First-principles data

[DFT-r2SCAN] In₅GaAs₃PSb₂ (P1, #1): highest zone-centre vibration of the computed cell = 303.8 cm⁻¹, energy of mixing from In5GaP4Sb2 and In5GaAs4Sb2 in the C222 structure = 1.219 meV/atom
[vdW-DF2] ζ-V₄C₃ (remark: doubtful: it includes the strain energy of another functional's geometry): energy relative to the Cmmm structure = -3.80 meV/atom
[PET-MAD-S 1.6 (machine-learned potential)] NbW₃Mo₂C₃ (P3m1, #156): volume = 12.7 Å³/atom
[PET-OMat-S (machine-learned potential)] Mn₄Rh₄BiSb₃ (P4̄3m, #215): lowest optical phonon at the zone centre (negative if imaginary) = 79.08 cm⁻¹
[DFT-PBEsol] MgSb₄O₈ (P1̄, #2): formation energy = -1.43 eV/atom
[DFT-r2SCAN] Ba₃IrO₆ (C2/m, #12) (remark: not the ground state): lattice constant a = 10.49 Å, lattice constant b = 6.073 Å, lattice constant c = 6.325 Å, density = 6.914 g/cm³, mean distance to the nearest neighbour = 2.150 Å, β of the conventional cell = 123.4 °
[DFT-r2SCAN] Ca₄AsSeSCl (I4̄m2, #119), -0.5% [100] uniaxial strain: lattice constant c = 11.86 Å, density = 3.155 g/cm³, mean distance to the nearest neighbour = 2.869 Å, shortest distance from Se to its first shell of neighbours = 2.906 Å, longest distance from Se to its first shell of neighbours = 3.042 Å, mean transverse strain = 0.084 %
[G0W0+BSE] CaAl₂Si₂O₈ (P3̄, #147): binding energy of the lowest direct exciton = 0.964 eV, energy of the lowest bright exciton = 7.195 eV, refractive index at 589 nm with excitons = 1.616; vs experiment: CaAl2Si2O8 (anorthite, P-1): refractive index 1.59 (at 589 nm, average index)
[PET-OMat-S (machine-learned potential)] TiTaNi₂Al₄ (Pmm2, #25): shear modulus (Hill average) = 43.00 GPa, Young's modulus (Hill average) = 115.9 GPa, Poisson's ratio (Hill average) = 0.348, longitudinal speed of sound in a polycrystal = 5.360 km/s, transverse speed of sound in a polycrystal = 2.588 km/s, elastic Debye temperature = 353.7 K
[DFT (LDA)] ordered ZnS₀.₂₅Se₀.₅Te₀.₂₅ (I4̄2m, #121): volume = 22.2 Å³/atom
[r2SCAN+D3(BJ)] PtTe (R3̄m, #166), +1.6% (0001) biaxial strain: density of states within about 0.2 eV of the Fermi level = 0.451 states/eV per atom, mean Fermi velocity = 8.200 10⁵ m/s, energy relative to the unstrained cell = 5.840 meV/atom, mean in-plane stress, positive in tension = 2.554 GPa
[DFT-r2SCAN] Ca₂SbN₃ (C2/c, #15): highest zone-centre vibration of the computed cell = 661.3 cm⁻¹
[DFT-PBEsol] InGa2BAs4 (Cm): elastic Debye temperature = 331.2 K
[DFT-r2SCAN] SrIrCuZn (R3m, #160), -1.5% [11̄00] uniaxial strain: mean transverse strain = 0.415 %
[WC] SrNbO3 (R-3c): density of states within about 0.4 eV of the Fermi level = 0.259 states/eV per atom
[DFT-r2SCAN] ordered AgHgPSe₃.₅S₀.₅ (P1, #1): hole mass (harmonic mean over directions) = 0.699 m_e, highest zone-centre vibration of the computed cell = 488.3 cm⁻¹, energy of mixing from AgHgPS4 and AgHgPSe4 in the Pc structure = 2.029 meV/atom